Computed values

| Compound | Case | Functional | Remark | Log10 of the uptake rate on Cu(111) over that on SiO2 (250 °C) | Log10 of the uptake rate on Cu(111) over that on SiO2 (400 °C) | Log10 of the uptake rate on Cu(111) over that on SiO2 (550 °C) |
|---|---|---|---|---|---|---|
| bare Cu(111) surface relative to amorphous SiO2 with 4.1 OH nm⁻² | initial uptake of MoCl5 after the inhibitor pyridine (100 Pa; a full layer wherever it stays), 10 Pa precursor partial pressure | transition-state theory on r²SCAN+rVV10 (no better than guessing on published processes) | this method missed its lab check on sticking probabilities; first steps on ideal surfaces, not a film's selectivity; one patch of a glass that a learned potential made; the slab has a lower form; this approach missed its lab check on selectivity | 1.0 | 1.8 | 2.2 |